1. β-phase Ga2O3 (010) facet with a hydroxyl layer of 5.8 terminally bound and 5.8 bridge-bonded OH per nm², N atom (in C8H26HfN4; bonded to H, 2 C and Hf; donating an H bond to O; one of 2 alike) of reacted Hf(NMe2)4 (turned into C8H26HfN4 (with H2 from the slab, on O)), at a coverage of 0.73/nm²: r²SCAN+rVV10 (remark: other products may be lower) bond length N-H 1.04 Å, bond length N-C 1.47 Å, bond length N-Hf 2.32 Å, hydrogen-bond length from H to its acceptor (donated to O) 1.73 Å, height above the adsorbate-free surface's top heavy atom 0.8 Å
2. (NH2 + H)/AlN(10-10) (one Al-NH2 bond per top Al, one N-H bond per top N), surface N atom (bonded to 2 H and Al, and to Mo of the adsorbate; 0.1 Å above the adsorbate-free surface's top heavy atom) beside intact adsorbed MoO2Cl2, at a coverage of 1.08/nm²: r²SCAN+rVV10 bond length N-H 1.02 Å, bond length N-Al 1.86 Å, bond length N-Mo (to the adsorbate) 2.41 Å
3. clean Ir(111), N atom (bonded to H and 2 C, and to Ir of the surface) of intact adsorbed HNEtMe, at a coverage of 0.98/nm²: r²SCAN+rVV10 bond length N-H 1.02 Å, shortest bond length N-C 1.48 Å, longest bond length N-C 1.49 Å, bond length N-Ir (to the surface) 2.19 Å, height above the adsorbate-free surface's top heavy atom 2.3 Å
4. NH2/NH-terminated β-Si3N4(0001) with 6.0 NH2 nm⁻² and 6.0 NH nm⁻², N atom (in Cl3H3N2W; bonded to H, N and W) of the adsorbed product of the step N-WCl4* + N2H4 → N-WCl3(NHNH2)* + HCl (earlier: WCl5 binds at N-H and loses Cl as HCl), at a coverage of 0.67/nm²: r²SCAN+rVV10 (remark: the product may have lower forms) bond length N-H 1.01 Å, bond length N-N 1.43 Å, bond length N-W 1.95 Å, height above the adsorbate-free surface's top heavy atom 2.5 Å
5. bare, unpassivated (110) RuAl, N atom (bonded to 2 H and C, and to Ru of the surface) of intact adsorbed EtNH2, at a coverage of 1.00/nm²: r²SCAN+rVV10 bond length N-H 1.02 Å, bond length N-C 1.48 Å, bond length N-Ru (to the surface) 2.23 Å, height above the adsorbate-free surface's top heavy atom 2.4 Å